Calculated properties

Formula	System	Functional	Remark	Result
a-InGaZnO4 obtained at a quenching rate of 3 K ps⁻¹	Zn atom (bonded to 4 O at 1.89 to 2.07 Å), defect-free, quenched sample 2	r2SCAN with semicore states	such values missed their lab check; a learned potential made the glass	⁶⁷Zn quadrupolar coupling constant C_Q -22.1 MHz
a-In–Ga–Zn–O with cation ratio In:Ga:Zn = 1:1:4	Zn atom (bonded to 4 O; 3.81 Å from the defect) at interstitial H (charge -1; as a hydroxyl; nearest metals Zn at 2.5 Å, In at 2.5 Å, Zn at 2.6 Å, Zn at 2.6 Å and In at 2.7 Å)	r2SCAN meta-GGA	such values missed their lab check; a learned potential made the glass; it may ionize in a larger cell; metals trap two of the electrons, and in HSE06 such forms are almost never as stable as charge +1; includes a lasting rearrangement of the glass	⁶⁷Zn quadrupolar coupling constant C_Q -25.1 MHz; electric field gradient asymmetry parameter 0.47
amorphous ternary oxide containing indium and zinc in a mole ratio of 1 to 3	Zn atom (bonded to 5 O at 1.96 to 2.39 Å), defect-free, quenched sample 2	LAK on r2SCAN geometries	such values missed their lab check; a learned potential made the glass	⁶⁷Zn quadrupolar coupling constant C_Q 21.5 MHz
a-In–Ga–Zn–O with cation ratio In:Ga:Zn = 2:1:2	Zn atom (bonded to 4 O; 3.04 Å from the defect) at interstitial H (charge +1; as a hydroxyl; nearest metals In at 2.6 Å, In at 2.7 Å, Zn at 2.7 Å, Zn at 2.8 Å and Zn at 3.0 Å)	HSE06 on r2SCAN geometries	such values missed their lab check; a learned potential made the glass	⁶⁷Zn quadrupolar coupling constant C_Q -22.8 MHz
a-In–Ga–Zn–O with cation ratio In:Ga:Zn = 1:1:2	Zn atom (bonded to 4 O; 3.27 Å from the defect) at an O vacancy (charge 0; the missing O was bonded to 1 In, 1 Ga and 1 Zn; nearest metals Ga at 1.4 Å, In at 1.8 Å, Zn at 2.4 Å, Zn at 3.2 Å and Zn at 3.3 Å)	LAK on r2SCAN geometries	such values missed their lab check; a learned potential made the glass	⁶⁷Zn quadrupolar coupling constant C_Q -18.0 MHz
amorphous ternary oxide containing gallium and zinc in a mole ratio of 1 to 5	Zn atom (bonded to 4 O; 2.96 Å from the defect) at interstitial H (charge +1; as a hydroxyl; nearest metals Zn at 2.6 Å, Zn at 2.7 Å, Zn at 2.8 Å, Zn at 3.0 Å and Zn at 3.0 Å)	LAK on r2SCAN geometries	such values missed their lab check; a learned potential made the glass; includes a lasting rearrangement of the glass	⁶⁷Zn quadrupolar coupling constant C_Q 19.1 MHz
a-In–Ga–Zn–O with cation ratio In:Ga:Zn = 2:1:3	Zn atom (bonded to 5 O at 1.92 to 2.50 Å), defect-free, quenched sample 1	r2SCAN meta-GGA	such values missed their lab check; a learned potential made the glass	⁶⁷Zn quadrupolar coupling constant C_Q -22.0 MHz; electric field gradient asymmetry parameter 0.53
a-In–Ga–Zn–O with cation ratio In:Ga:Zn = 3:1:2	Zn atom (bonded to 4 O; 2.62 Å from the defect) at interstitial H (charge -1; as a hydroxyl; nearest metals Zn at 2.5 Å, Ga at 2.6 Å, Zn at 2.6 Å, Zn at 2.6 Å and In at 2.7 Å)	LAK on r2SCAN geometries	such values missed their lab check; a learned potential made the glass; it may ionize in a larger cell; metals trap two of the electrons, and in HSE06 such forms are almost never as stable as charge +1; includes a lasting rearrangement of the glass	⁶⁷Zn quadrupolar coupling constant C_Q 17.0 MHz
a-In–Ga–Zn–O with cation ratio In:Ga:Zn = 1:2:1	Zn atom (bonded to 4 O; to 5 O without the defect; 2.58 Å from the defect) at an O vacancy holding one H (charge -1; as H on metal; the missing O was bonded to 1 In, 2 Ga and 1 Zn; nearest metals Ga at 1.6 Å, In at 1.8 Å, Ga at 2.1 Å, Zn at 2.6 Å and Zn at 3.6 Å)	HSE06 on r2SCAN geometries	such values missed their lab check; a learned potential made the glass; metals trap two of the electrons, and in HSE06 such forms are almost never as stable as charge +1	⁶⁷Zn quadrupolar coupling constant C_Q 24.9 MHz
a-In–Ga–Zn–O with cation ratio In:Ga:Zn = 1:3:6	Zn atom (bonded to 4 O; 3.62 Å from the defect) at interstitial H (charge -1; as H on metal; nearest metals Zn at 1.7 Å, In at 1.9 Å, Zn at 2.8 Å, Zn at 2.9 Å and Zn at 3.2 Å)	LAK on r2SCAN geometries	such values missed their lab check; a learned potential made the glass; usually not the lowest form at this charge	⁶⁷Zn quadrupolar coupling constant C_Q -25.5 MHz
a-In–Ga–Zn–O with cation ratio In:Ga:Zn = 4:2:3	Zn atom (bonded to 4 O; 2.54 Å from the defect) at an O vacancy holding two H (charge +2; as one H on metal and a hydroxyl; the missing O was bonded to 2 In and 2 Ga; nearest metals Ga at 1.8 Å, Ga at 2.2 Å, In at 2.4 Å, In at 2.5 Å and Zn at 3.5 Å)	LAK on r2SCAN geometries	such values missed their lab check; a learned potential made the glass	⁶⁷Zn quadrupolar coupling constant C_Q -19.8 MHz